reaction RuCp2(g) + 45/4 O2(g) → Ru(s) + 10 CO2(g) + 5/2 H2(g) + 5/2 H2O(g)
functional: ωB97M-V with measured sublimation enthalpies
remark: this method missed its lab check
reaction enthalpy ΔH at T = 298 K: -48.48 eV